Calculated properties

Si in Fd-3m, ordered alloy with C on 1 of 8 Si sites, neutral Si7C cell of symmetry P-43m, in tension along [111], other stresses relaxed; DFT (r2SCAN) (remark: not checked against measurements; earlier instabilities weren't tested); ideal tensile strength (first peak of the true stress): 18.9 GPa; engineering tensile strain at the peak stress: 11.8 %; change in the ideal tensile strength from the pure host's: -11.7 %
AlN in P63mc, ordered alloy with B on 1 of 8 Al sites, wurtzite structure, neutral Al7BN8 cell of symmetry P3m1, in tension along [0001], other stresses relaxed; DFT (r2SCAN) (remark: not checked against measurements; earlier instabilities weren't tested; the crystal gives way abruptly); ideal tensile strength (first peak of the true stress): 27.8 GPa; engineering tensile strain at the peak stress: 8.8 %